First-principles data

| Crystal | Symmetry | Case | Functional | Remark | Calculated energy gap [eV] | experiment |
|---|---|---|---|---|---|---|
| Sr5Ca2 | C2/m | - | r2SCAN+D4 | - | 0.0 | - |
| Mg3IrAu2(110) | P4/mmm | 11.0 Å film | MS0 | - | 0.0 | - |
| Mg4Rh2Ag3(10-10) | P-3m1 | 11.5 Å film | r2SCAN meta-GGA | - | 0.0 | - |
| CsScS2 | R3m | (11-20) surface, 17.2 Å film | HISS | - | 3.3 | - |
| In2AlGaSe6 | P1 | - | SCAN | - | 1.4 | - |
| NiAs-type IrSn | P63/mmc | (110) surface, 10.4 Å film | r2SCAN+rVV10 | - | 0.0 | - |
| Ti2GaC | R3m | - | HSE06 hybrid DFT | - | 0.0 | - |
| perovskite lanthanum lutetium oxide | - | - | HSEsol | - | 6.3 | optical gap 5.6 eV (perovskite) |
| Cs2PdH4(100) | P4_2/mnm | 9.2 Å film | DFT (PBEsol) | - | 2.9 | - |
| YAl3O6 | - | (100) film, about 10 Å thick (on the ordered crystal's own axes), with In for the outermost Al | HSE06 hybrid DFT | doubtful: the cells may differ in a second way, such as a distortion that only some of them made, so their differences needn't come from the stated change | 3.0 | - |
| ZrSnGeSiO8 | Pm | - | GW (G₀W₀@HSE06) | - | 4.1 | - |
| Au3CuIn2Sn6 | P-3m1 | (10-10) surface, 7.6 Å film | r2SCAN meta-GGA | - | 0.0 | - |
| dicalcium manganate(010) | Pbam | 9.2 Å film | HSE06 hybrid DFT | - | 2.9 | - |
| ScAgAl | P-62c | - | HISS | - | 0.0 | - |
| Nb2B3 | Cmcm | - | HSE06 hybrid DFT | - | 0.0 | - |
| Ti10Sn7 | P-31m | (11-20) surface, 8.1 Å film | HISS | - | 0.0 | - |
| rhombohedral KO3I | - | - | PBEsol+D3(BJ) | - | 2.4 | KO3I (P1): optical gap 4.02 eV (single crystal, 298 K, optical absorption edge) |
| ZrTaC2(100) | P4/nmm | 9.6 Å film | vdW-DF-cx | - | 0.0 | - |
| MoReS3Te | Pm | 2D slab, 2 layers | DFT-LDA | - | 0.0 | - |
| Sc4SiPS2 | - | (100) film, about 10 Å thick | SOGGA | - | 0.0 | - |
| dipotassium peroxide | Cmce | - | r2SCAN meta-GGA | - | 3.0 | - |
| Mn2Co3Ge | P-3m1 | (10-10) surface, 3.5 Å film | HSE06 hybrid DFT | - | 0.0 | - |
| AuAsTe | Pca2_1 | 2D slab, 1 layer | HSE06+D3 | - | 1.1 | - |
| TiNb2C | P63/mmc | - | HSE06 hybrid DFT | - | 0.0 | - |
| Bi2LaAlO6 | R3 | - | r2SCAN meta-GGA | - | 3.2 | - |
| RbBe4As3 | C2/m | - | CAM-B3LYP | - | 3.7 | - |
| Hf2Ta3Si4 | P2_1/c | - | HSE06 hybrid DFT | - | 0.0 | - |
| YAuCuIn | - | slab cut parallel to the (110) plane, about 10 Å thick, with Pt for the outermost Au | DFT (PBEsol) | - | 0.0 | - |
| tetragonal CsAgCl2(100) | - | 7.4 Å film | HSE06 hybrid DFT | - | 3.8 | CsAgCl2 (Cmcm): optical gap 4.38 eV (powder, indirect, microcrystals grown with NaCl additive (Na/Ag = 0.5), Tauc plot) |
| CaLa2Ru(100) | C2/m | 18.8 Å film | HSE12 | - | 0.0 | - |
| Sn2HgS3(001) | I4/mmm | 17.7 Å film | DFT-LDA | - | 0.0 | - |
| zinc tin antimonide | I-42d | - | r2SCAN meta-GGA | - | 0.2 | band gap 0.4 eV (chalcopyrite, 298 K) |